cubic PbTe(110) with a zircon-type GdVO₄(100) overlayer by r2SCAN+rVV10 with HSE06 band edges (remark: 4f levels left out; this method missed its lab check) → conduction band lineup (film measured from the substrate) 0.50 eV
Y-Rh-Au compound Y₄Rh₃Au (space group P4/mmm, No. 123), gold-197 Mössbauer spectra by r²SCAN → QS(Au) 0.20 mm/s, V_zz at the Au nucleus 1.90 ×10²¹ V/m², asymmetry parameter of the electric field gradient at Au 0.00
Ba-Ni-Zn compound Ba₂Ni₂Zn (space group C2/m, No. 12) by r2SCAN+rVV10 → volume 28.4 Å3/atom
rubidium neodymium uranium sulfide (Rb₂Nd₂US₆) (space group C2/m, No. 12) by r2SCAN+rVV10 (remark: 4f levels left out) → ΔE_f with SOC -2.026 eV atom⁻¹
calcium aluminum antimonide (Ca₅Al₂Sb₆) (space group Pbam, No. 55), hole-type charge carriers by HSE06 + spin-orbit coupling → Seebeck coefficient (1e+21 cm⁻³ doping, 300 K) 8 uV/K
Ba-Ca-Zn compound BaCaZn (space group I4mm, No. 107) by r²SCAN → Ca quadrupolar coupling magnitude 1.37 MHz, highest zero-field quadrupole resonance frequency of the Ca nuclei 0.294 MHz, V_zz at the Zn nucleus 1.00 ×10²¹ V/m², asymmetry parameter of the electric field gradient at Zn 0.00, Zn quadrupolar coupling magnitude 2.95 MHz, highest zero-field quadrupole resonance frequency of the Zn nuclei 0.884 MHz
rock-salt SmS (space group Fm-3m), 4f electrons in the valence by GGA-PBEsol → net magnetization 2.93 μB/atom
kyawthuite (bismuth antimonate), Pb at the Bi position (PbBi) by r2SCAN with HSE06 band edges → classical energy barrier to non-radiative electron capture by the defect in charge state 0 2.02 eV
VFe6Si (space group P4/mmm) by r2SCAN + spin-orbit coupling → magnetic anisotropy energy density -0.31 MJ/m³, E_MAE -0.025 meV per magnetic atom
Ba2AgSb (space group Amm2) by r2SCAN+rVV10 → asymmetry parameter of the electric field gradient at Sb 0.17
copper mercury gallium selenide (CuHg₂GaSe₄) (space group I4̄2m, No. 121) by r2SCAN+rVV10 → V_zz at the Hg nucleus -9.25 ×10²¹ V/m², asymmetry parameter of the electric field gradient at Hg 0.00
Cs2PdI2Br4 (space group I4/mmm) by r2SCAN+rVV10 shifted to the HSE06 gap → index of refraction at 589 nm 2.30